Simulation summary

1. bare Ru(0001) surface, ordered monolayer of the phosphonic acid C12H24F3O3P (R-PO(OH)2 → RPO3H* + ½ H2, R = 12,12,12-trifluorododecyl), 4.54 molecules per nm², 2 per cell: r2SCAN+rVV10 on rev-vdW-DF2 geometries (remark: this kind of calculation missed its lab check; such changes were mostly too negative) work function change upon coating -1.15 eV
2. bare monoclinic HfO2(-111), ordered monolayer of the sulfonic acid C6H6O3S (R-SO3H → RSO3* + H*, R = phenyl, H* on a surface anion), 2.29 molecules per nm², 1 per cell: r2SCAN+rVV10 on rev-vdW-DF2 geometries (remark: this kind of calculation missed its lab check; such changes were mostly too negative) coating-induced vacuum level shift without band bending -0.42 eV
3. clean (0001) facet of α-phase Al$_{2}$O$_{3}$, ordered monolayer of the carboxylic acid C12H24O2 (R-COOH → RCOO* + H*, R = undecyl, H* on a surface anion), 5.11 molecules per nm², 1 per cell: r2SCAN+rVV10 on rev-vdW-DF2 geometries (remark: this kind of calculation missed its lab check; such changes were mostly too negative) coating-induced vacuum level shift without band bending -0.32 eV
4. bare Cu(100) surface, ordered monolayer of the thiol C18H38S (R-SH → RS* + ½ H2, R = octadecyl), 4.51 molecules per nm², 2 per cell: optB88-vdW on rev-vdW-DF2 geometries (remark: this kind of calculation missed its lab check; without the metal adatoms that real thiolates bind; such changes were mostly too negative; noisy by about 0.05 eV) work function change upon coating -1.84 eV